HfMnAs (P21/m) by r2SCAN -> Drude plasma frequency 2.02 eV, square root of the mean-square Fermi velocity 2.34 ×10⁵ m/s, product of electrical resistivity ρ and carrier mean free path λ 30.8 ×10⁻¹⁶ Ω m², ħω_p,min 1.75 eV, largest principal plasma frequency 2.32 eV, electrical resistivity times electron mean free path (ρ·λ) for transport along the best axis 24.4 ×10⁻¹⁶ Ω m²
RbAgPdF5 (Imma) by r2SCAN -> Drude plasma frequency 1.24 eV, square root of the mean-square Fermi velocity 2.09 ×10⁵ m/s, product of electrical resistivity ρ and carrier mean free path λ 80.1 ×10⁻¹⁶ Ω m², ħω_p,min 0.27 eV, largest principal plasma frequency 1.66 eV, electrical resistivity times electron mean free path (ρ·λ) for transport along the best axis 50.6 ×10⁻¹⁶ Ω m²
AgMnP2Se6 (C2) by r2SCAN+rVV10 -> Drude plasma frequency 1.23 eV, square root of the mean-square Fermi velocity 1.91 ×10⁵ m/s, product of electrical resistivity ρ and carrier mean free path λ 66.9 ×10⁻¹⁶ Ω m², ħω_p,min 1.14 eV, largest principal plasma frequency 1.35 eV, electrical resistivity times electron mean free path (ρ·λ) for transport along the best axis 57.0 ×10⁻¹⁶ Ω m²
Sc2Pt2Si3 (Cmcm) by r2SCAN -> Drude plasma frequency 2.48 eV, square root of the mean-square Fermi velocity 3.17 ×10⁵ m/s, product of electrical resistivity ρ and carrier mean free path λ 29.0 ×10⁻¹⁶ Ω m², ħω_p,min 1.82 eV, largest principal plasma frequency 3.06 eV, electrical resistivity times electron mean free path (ρ·λ) for transport along the best axis 20.3 ×10⁻¹⁶ Ω m²